Computed values

With DFT-PBEsol, we obtain for LaYCuZn in F-43m (on the lattice of LaYAgZn) a resistivity ρ at 300 K of 81.1 μΩ-cm.

With DFT-r2SCAN, we obtain for GeO<sub>8</sub>Zr<sub>3</sub> in P-43m a ΔH<sub>f</sub> of -3.28 eV atom⁻¹.

Calculations on Au<sub>3</sub>Mg<sub>2</sub>W in P4/mmm with MACE-MPA-0 (machine-learned potential) yield an incompressibility of 123 GPa.

With MACE-MPA-0 (machine-learned potential), we obtain for Cd5Se3Te2 in R3m (-0.75% uniaxial strain along [0001]) a cell volume per atom of 32.7 Å^3/atom.